Task: estimate the PBEsol ΔSCF on r2SCAN+rVV10 geometries result for a surface Ru atom (bonded to O and 9 Ru, and to I of the adsorbate; 1.1 Å below the adsorbate-free surface's top heavy atom; one of 3 alike) beside intact adsorbed HfI4 on O-precovered Ru(0001) (0.25 ML, hcp sites, 2×2) (coverage 0.99 per nm²) (remark: its lab check passed, but had no case like this; partly dissociated, with a bond stretched by over 18%; a bond of the surface opens).
Answer: Fermi-referenced Ru 3d5/2 XPS binding energy calibrated to a single measured peak 280.10 eV and binding energy offset of the ruthenium 3d5/2 photoemission peak from the substrate's own peak 0.10 eV

Q: What does RPBE ΔSCF on r2SCAN+rVV10 geometries give for a surface Ru atom (bonded to H, 6 Al and 4 Ru; level with the adsorbate-free surface's top heavy atom; one of 2 alike) beside intact adsorbed Zr(NMe2)4 on bare RuAl (110) substrate (coverage 1.00 per nm²) (remark: its lab check passed, but had no case like this; its calibration, in a metal, may not carry over)?
A: The Fermi-referenced Ru 3d5/2 XPS binding energy calibrated to a single measured peak is 278.58 eV.